Simulation summary

| compound | case | functional | Zr-N Wiberg bond order (bond to the leaving group) | IAO charge on the central Zr atom [e] | leaving N atom charge (IAO) [e] |
|---|---|---|---|---|---|
| intermediate in the aqueous cleavage of the Zr-N bond of ZrF3-NH2 (a cluster model of the oxidised surface of a nitride of Zr) by HCl | 3 further explicit waters, etchant at 1 mol/L, its parts already together, a path on which the metal first binds the new group; at this point: with the bond whole and a new group other than water on the metal | ωB97M-V/SMD//B3LYP-D4 | 0.35 | 1.76 | -0.80 |